Simulation summary

Q: What does r2SCAN+rVV10 give for orthorhombic HgCu2TeI2 in Cmc2_1, No. 36?
A: The formation energy is -0.17 eV per atom.

Task: estimate the DFT (r2SCAN) result for boron sillenite (Bi12BO20).
Answer: mean surface energy of the equilibrium shape 0.46 J/m², flatness of the equilibrium shape 1, elongation of the equilibrium shape 1, sphericity of the equilibrium shape 0.96 and formation energy of a 5 nm particle -1.280 eV per atom

Q: What does DFT (r2SCAN) give for monoclinic Sn5Cu4Ni2 in C2/c, No. 15?
A: The volume is 17.1 Å³ per atom.

Q: What does DFT (r2SCAN) give for LiAl2TaO6 in R3?
A: The density is 5.91 g/cm³ and the cohesive energy is 6.45 eV/atom.

Q: What does DFT (r2SCAN) give for trigonal Se4S in P3_221, No. 154?
A: The formation energy is 0.02 eV per atom.

Q: What does DFT (r2SCAN) give for tetragonal Ni4ZrSi2 in P4_2/mnm, No. 136?
A: The volume is 12.5 Å³ per atom.

Q: What does DFT (r2SCAN) give for the (110) surface plane of orthorhombic lanthanum yttrium sulfide (LaYS3) in Ibca, No. 73?
A: The surface energy is 0.66 J/m².

Task: estimate the hybrid DFT (HSE06) result for monoclinic C4S6 in P2_1/c, No. 14.
Answer: theoretical least direct gap 2.35 eV

Task: estimate the hybrid DFT (HSE06) result for rhombohedral CHP in R3m, No. 160.
Answer: theoretical band gap 3.86 eV

Task: estimate the hybrid DFT (HSE06) result for triclinic MnHgCu9RbSb4S13 in P1, No. 1.
Answer: largest atomic moment 4.25 μB and magnetisation 0.09 T

Task: estimate the hybrid DFT (HSE06) result for monoclinic TaThNdSiO8 in C2, No. 5 (remark: 4f levels left out).
Answer: theoretical least direct gap 5.87 eV

Task: estimate the r2SCAN+rVV10 result for hexagonal V2CrTe3 in P6_322, No. 182.
Answer: formation energy -0.52 eV per atom